adsorbed Al(Me-amd)(C2H5)2 on CoAl(110) with Al/Co termination, Me-amd: N,N'-dimethylacetamidinate
functional: rev-vdW-DF2
Al–N bond length in the adsorbate: 2.18 angstrom
longest C-N bond length in the adsorbate: 1.48 angstrom

Al(Me-amd)(CH3)2 adsorbed on Al/Ni-terminated NiAl(110), Me-amd: N,N'-dimethylacetamidinate
functional: rev-vdW-DF2
Al–N bond length in the adsorbate: 2.10 angstrom

Al(N(CH3)3) adsorbed on Rh(111) precovered with 9.9 AlCl per nm², surface cell area 1.01 nm²
functional: rev-vdW-DF2
remark: an adsorbed state may be short-lived
Al–N bond length in the adsorbate: 2.11 angstrom
longest C-N bond length in the adsorbate: 1.50 angstrom

AlH3(N(CH3)3) adsorbed on Al-terminated Al3Ta(110) precovered with 3.6 N(CH3)2 per nm², surface cell area 1.4 nm²
functional: rev-vdW-DF2
remark: an adsorbed state may be short-lived
Al–N bond length in the adsorbate: 2.05 angstrom
C–N bond length in the adsorbate: 1.48 angstrom
Al–H bond length in the adsorbate: 1.61 angstrom